Computed values

| Crystal | Theory | Remark | Result |
|---|---|---|---|
| cubic Al(111) grown on cubic Cu₂O(111) | r2SCAN+rVV10 | - | minimum atom–atom distance between film and substrate 1.79 Å; potential step due to the interface dipole -0.484 eV |
| P21/c NdPO4(011) on I-42d CuGaS2(101) | r2SCAN+rVV10 | - | W_sep 0.668 J/m²; minimum atom–atom distance between film and substrate 1.94 Å; potential step due to the interface dipole -0.731 eV |
| orthorhombic MgTi₂O₅(001) with an orthorhombic DyCl₃(001) overlayer, coincidence cell 2 | r2SCAN+rVV10 with HSE06 band edges | 4f levels left out | valence band offset ΔEv (positive if lower in MgTi₂O₅) -2.38 eV; conduction band offset ΔEc (positive if lower in MgTi₂O₅) -2.05 eV |
| TaN(101̄0) [P6̄m2] grown on hexagonal Nb₃Se₄(101̄0) | r2SCAN+rVV10 | - | W_sep 1.41 J/m²; minimum atom–atom distance between film and substrate 2.05 Å; contact potential difference Φ(TaN) − Φ(Nb₃Se₄) 1.92 eV |
| W(110) [Im3̄m]/cubic La₂O₃(110) interface | r2SCAN+rVV10 with HSE06 band edges | this method failed a lab check: a barrier's change between two metals on one substrate | φBn 1.11 eV; φBp 3.80 eV |
| orthorhombic HfSi(001) grown on cubic Cu(110), coincidence cell 4 | r2SCAN+rVV10 | - | W_sep 3.01 J/m²; minimum atom–atom distance between film and substrate 2.20 Å; contact potential difference Φ(HfSi) − Φ(Cu) -0.662 eV |
| F-43m LiAlGe(110) on F-43m LiAlSi(110) | r2SCAN+rVV10 with HSE06 band edges | - | valence band offset ΔEv (positive if lower in LiAlSi) 0.247 eV; conduction band offset ΔEc (positive if lower in LiAlSi) 0.109 eV |
| Fm-3m NiSi2(110) on F-43m BeSe(110) | r2SCAN+rVV10 | this method failed a lab check: work of separation | W_sep 0.607 J/m² |
| cubic Ni(110) grown on cubic Cu(110), coincidence cell 3 | r2SCAN+rVV10 | - | W_sep 4.82 J/m²; minimum atom–atom distance between film and substrate 2.43 Å; contact potential difference Φ(Ni) − Φ(Cu) -0.210 eV |
| cubic Pt(111) grown on monoclinic AsS₂(100) | r2SCAN+rVV10 | this method failed a lab check: work of separation | W_sep 1.73 J/m² |
| cubic Ge(100) with a tetragonal BiOBr(001) overlayer | r2SCAN+rVV10 with HSE06 band edges | - | valence band offset ΔEv (positive if lower in Ge) -3.14 eV; conduction band offset ΔEc (positive if lower in Ge) -1.02 eV |
| P-421c Pd4S(001) on I-4 ZnGa2S4(100) | r2SCAN+rVV10 | this method failed a lab check: work of separation | W_sep 1.77 J/m² |